Calculated properties

monoclinic InBAl8As6Sb4 in Pm was studied in PW91 (remark: doubtful: it includes the strain energy of another functional's geometry), where its energy of mixing from BAl4As3Sb2 and InAl4As3Sb2 in the R3m structure equals -12.64 meV/atom.